A two-dimensional structure of VMoO5 in P4/n, no. 85 (N = 2 layers) was studied in HSE06, where its computed E_g equals 2.3 eV. Experimentally, bulk VMoO5 (P4/n) has an optical gap of 0.9 eV (direct allowed extrapolation, lower of two edges, photoacoustic spectroscopy).

Within PBEsol, Sn4Ge3(0 0 1) in C2/m, no. 12 (slab thickness = 6.2 Å) is found to have a computed E_g of 0.0 eV.

Pb2ZrSnO6 in Pmm2, no. 25 was studied in AM05, where its computed E_g equals 2.2 eV.

Within PBE, Mn2PtNi9 in P4/mmm, no. 123 is found to have a computed E_g of 0.0 eV.